First-principles data

potassium lithium zinc sulfide (KLiZnS2) in I-4m2 by r2SCAN -> energy of formation -1.32 eV per atom